reaction MoF6(g) + 3/2 SiHCl3(g) + 3/2 H2(g) → Mo(s) + 3/2 SiF4(g) + 9/2 HCl(g) by RPBE//rev-vdW-DF2 (remark: this method missed its lab check, putting depositions too far uphill) -> electronic reaction energy -2.60 eV, reaction free energy with each gas at 1 bar (200 °C) -3.89 eV, reaction free energy with each gas at 1 bar (300 °C) -4.15 eV, reaction free energy with each gas at 1 bar (400 °C) -4.42 eV